Calculations on a MoSe₂/InSe heterobilayer with r²SCAN+rVV10 with HSE06 band edges (remark: this method failed a lab check: barrier for holes) yield a barrier height for holes going from InSe to MoSe₂ of -0.820 eV.
Calculations on Ti₉Se₂(010) with a MoSi₂(001) overlayer with r²SCAN+rVV10 yield a work of separation of 2.52 J/m2, a d_min (film–substrate) of 2.43 angstrom and a work function of MoSi₂ minus that of Ti₉Se₂ of 0.56 eV.
With HSE06+SOC, we obtain for Ge0.9375Sn0.0625/Si0.125Ge0.78125Sn0.09375 on Ge(001) a barrier height for electrons going from Ge₀.₉₃₇₅Sn₀.₀₆₂₅ to Si₀.₁₂₅Ge₀.₇₈₁₂₅Sn₀.₀₉₃₇₅ of 0.055 eV, a barrier height for holes going from Ge₀.₉₃₇₅Sn₀.₀₆₂₅ to Si₀.₁₂₅Ge₀.₇₈₁₂₅Sn₀.₀₉₃₇₅ of 0.045 eV, a calculated bandgap of Ge₀.₉₃₇₅Sn₀.₀₆₂₅ of 0.546 eV and a calculated bandgap of Si₀.₁₂₅Ge₀.₇₈₁₂₅Sn₀.₀₉₃₇₅ of 0.646 eV.
With r²SCAN+rVV10 with HSE06 band edges, we obtain for In(101) on GaN(10−10) (wurtzite structure) an electron Schottky barrier of 1.11 eV.
With r²SCAN with HSE06 band edges, we obtain for ReSi/Si(001), with S segregation (remark: this method failed its lab check) an electron Schottky barrier of 0.43 eV and a hole Schottky barrier of 0.69 eV.
With r²SCAN+rVV10, we obtain for Pna21 MgGeN2(010) on P63mc InN(10-10) a work of separation of 1.69 J/m2, a d_min (film–substrate) of 1.56 angstrom and an interfacial dipole energy of -0.58 eV.
With r²SCAN+rVV10, we obtain for cubic C(111) with a CeO₂(111) overlayer a d_min (film–substrate) of 1.42 angstrom.
Calculations on a film of RuP₂(101) on InAs(100) with r²SCAN+rVV10 with HSE06 band edges yield a barrier height for holes going from RuP₂ to InAs of -0.09 eV and a barrier height for electrons going from InAs to RuP₂ of 0.67 eV.
With r²SCAN with hybrid band edges, we obtain for amorphous Nb0.7Al0.3O2.2 on 4H-SiC (remark: a learned potential made the glass) a ΔEv (hole barrier) of 2.71 eV.
Calculations on Ta2C on AlGaAs2(001) with r²SCAN yield an interface energy per unit area of 1.33 J/m2.
Calculations on P21/m MoTe2(001) on P63/mmc Ti2GaC(0001) with r²SCAN+rVV10 yield a work of separation of 2.22 J/m2, a d_min (film–substrate) of 2.71 angstrom and a work function of MoTe₂ minus that of Ti₂GaC of -0.01 eV.
With r²SCAN+rVV10, we obtain for SnO₂(100) with a Sc₂C(01-11) overlayer (remark: this method failed a lab check: work of separation) a work of separation of 4.43 J/m2.
Calculations on GaP(110) with a Ti₂O(01-11) overlayer with r²SCAN+rVV10 (remark: this method failed a lab check: work of separation) yield a work of separation of 2.06 J/m2.
With HSE06+SOC, we obtain for the interface of CdSSe (Se fraction 0.5) with AlAs₀.₁₈₇₅P₀.₂₅Sb₀.₅₆₂₅ (substrate: InP(110)) a barrier height for holes going from CdS₀.₅Se₀.₅ to AlAs₀.₁₈₇₅P₀.₂₅Sb₀.₅₆₂₅ of -1.161 eV, a calculated bandgap of CdS₀.₅Se₀.₅ of 1.670 eV and a calculated bandgap of AlAs₀.₁₈₇₅P₀.₂₅Sb₀.₅₆₂₅ of 1.437 eV.
Calculations on a Ti₂AlC(0001) contact to GaP(110) with r²SCAN+rVV10 with HSE06 band edges (remark: this method failed a lab check: a barrier's change between two metals on one substrate) yield an electron Schottky barrier of 1.06 eV and a hole Schottky barrier of 1.15 eV.
Calculations on P6422 TaSi2(0001) on Pnma PdGe(101) with r²SCAN+rVV10 yield a work of separation of 3.22 J/m2, a d_min (film–substrate) of 2.30 angstrom and a work function of TaSi₂ minus that of PdGe of -0.32 eV.